Simulation summary

crystal & space group & case & functional & result \\
\hline
rock-salt SrS & #225 & (110) surface, 10.6 Å thick layer & HSE & surface energy 0.88 J/m² \\
Pd8AuIn2 & Immm & (001) surface, 6.0 Å film & r²SCAN+SOC & density of states within about 0.2 eV of the Fermi level 0.875 states/eV per atom \\